Calculated properties

r²SCAN gives the 193Ir Mössbauer spectrum of Hf-Mn-Ir compound Hf2MnIr (space group P4/mmm) an isomer shift against Ir metal (Ir) of 1.78 mm/s.
r²SCAN gives the 193Ir Mössbauer spectrum of Ti-Rh-Ir compound Ti5Rh4Ir (space group P4/mmm) an isomer shift against Ir metal (Ir) of 1.35 mm/s.
r²SCAN gives the 193Ir Mössbauer spectrum of Ba2RhIrGa6 (space group C2/m) an isomer shift against Ir metal (Ir) of -0.04 mm/s.
r²SCAN gives the 193Ir Mössbauer spectrum of AcRuIrGe2 (space group I-4m2) an isomer shift against Ir metal (Ir) of -0.47 mm/s.
r²SCAN gives the 193Ir Mössbauer spectrum of barium copper iridium oxide BaCuIrO5 (space group C2/c) an isomer shift against Ir metal (Ir) of 0.56 mm/s.
r²SCAN predicts that the 193Ir Mössbauer spectrum of Nd-Ir-In compound NdIrIn2 (space group Cmcm) has an isomer shift against Ir metal (Ir) of 0.24 mm/s.
r²SCAN gives the 193Ir Mössbauer spectrum of calcium iridium arsenide CaIrAs (space group I41md) an isomer shift against Ir metal (Ir) of 0.49 mm/s.
r²SCAN predicts that the 193Ir Mössbauer spectrum of silver manganese iridium chloride AgMnIrCl6 (space group P-31c) has an isomer shift against Ir metal (Ir) of -2.06 mm/s.
r²SCAN gives the 193Ir Mössbauer spectrum of Ti-Ru-Ir-Pt compound TiRuIrPt (space group Pmmm) an isomer shift against Ir metal (Ir) of 0.84 mm/s.
r²SCAN gives the 193Ir Mössbauer spectrum of Hf3Ir2Zn (space group P4/mmm) an isomer shift against Ir metal (Ir) of 1.53 mm/s.
r²SCAN gives the 193Ir Mössbauer spectrum of hafnium iridium silicide Hf3IrSi3 (space group C2/m) an isomer shift against Ir metal (Ir) of 0.24 mm/s.
r²SCAN gives the 193Ir Mössbauer spectrum of Mg-Rh-Ir-Sn compound Mg2RhIrSn4 (space group Amm2) an isomer shift against Ir metal (Ir) of -0.27 mm/s.
r²SCAN predicts that the 193Ir Mössbauer spectrum of Ca-Ir-Zn compound Ca2Ir3Zn (space group R-3m) has an isomer shift against Ir metal (Ir) of 0.98 mm/s.
r²SCAN gives the 193Ir Mössbauer spectrum of lanthanum rhodium iridium germanide LaRhIrGe2 (space group I-4m2) an isomer shift against Ir metal (Ir) of -0.47 mm/s.
r²SCAN gives the 193Ir Mössbauer spectrum of LaNiIr (space group P-6m2) an isomer shift against Ir metal (Ir) of 2.42 mm/s.
r²SCAN gives the 193Ir Mössbauer spectrum of strontium iridium palladium antimonide Sr2IrPd3Sb4 (space group P-4m2) an isomer shift against Ir metal (Ir) of -0.74 mm/s.
r²SCAN predicts that the 193Ir Mössbauer spectrum of Ca3IrN3 (space group Cmcm) has an isomer shift against Ir metal (Ir) of 1.63 mm/s.
r²SCAN predicts that the 193Ir Mössbauer spectrum of yttrium iridium selenide Y2IrSe (space group R-3m) has an isomer shift against Ir metal (Ir) of 3.23 mm/s.
r²SCAN gives the 193Ir Mössbauer spectrum of lanthanum iridium platinum nitride La6Ir2PtN (space group P21/c) an isomer shift against Ir metal (Ir) of 2.71 mm/s.
r²SCAN gives the 193Ir Mössbauer spectrum of Sc-Ir-Zn compound Sc3Ir2Zn (space group Cmmm) an isomer shift against Ir metal (Ir) of 1.48 mm/s.
r²SCAN gives the 193Ir Mössbauer spectrum of hafnium iridium boride Hf2IrB2 (space group P4/mbm) an isomer shift against Ir metal (Ir) of 0.92 mm/s.
r²SCAN predicts that the 193Ir Mössbauer spectrum of Sr-Ni-Ir-Al compound SrNiIrAl5 (space group Imm2) has an isomer shift against Ir metal (Ir) of 1.23 mm/s.
r²SCAN+rVV10 predicts that the 193Ir Mössbauer spectrum of palladium iridium selenide Pd3IrSe8 (space group R-3m) has an isomer shift against Ir metal (Ir) of -0.49 mm/s.
r²SCAN gives the 193Ir Mössbauer spectrum of La-Ir-Pt-Al compound LaIrPtAl5 (space group Imm2) an isomer shift against Ir metal (Ir) of 1.16 mm/s.